Q: What does DFT (PBE) give for Ag3Bi2SbS6 in P-3m1?
A: The calculated E_g^dir is 0.783 eV.

When CdS (F-43m) is measured, the band gap is 2.4 eV (zincblende, 300 K, direct).
Task: estimate the LAK result for zinc-blende cadmium sulfide in F-43m.
Answer: calculated E_g^dir 1.751 eV

In experiments on unstrained TiO2 (anatase, I41/amd), the smallest direct gap is 3.5 eV.
Task: estimate the DFT (PBE) result for TiO2 (titanium dioxide) in R32 (on the lattice of SnO2).
Answer: calculated E_g^dir 3.344 eV

Task: estimate the HSE06@PBE result for Zr3HfO8 in Pmm2 (+1% uniaxial strain along [001]).
Answer: calculated E_g^dir 6.288 eV

Task: estimate the DFT (PBEsol) result for HfZrO4 in P-4m2 (-1% biaxial strain in the (001) plane).
Answer: calculated E_g^dir 4.386 eV

Q: What does AM05 give for HfTiS4 (hafnium titanium sulfide) in P-4m2 (at 8 GPa)?
A: The calculated E_g^dir is 0.276 eV.

Task: estimate the DFT (PBEsol) result for AlBN2 in P3m1 (+2% biaxial strain in the (0001) plane, other dimensions held).
Answer: calculated E_g^dir 4.675 eV

Task: estimate the GW (G0W0 from PBE) result for MgCdZnO3 (magnesium cadmium zinc oxide) in P3m1 (-2% biaxial strain in the (11-20) plane).
Answer: calculated E_g^dir 2.496 eV